Calculated properties

HfZr3NbN5 in I4mm; hybrid DFT (HSE06) (remark: doubtful: it includes the strain energy of another functional's geometry); ΔHf: -1.67 eV/atom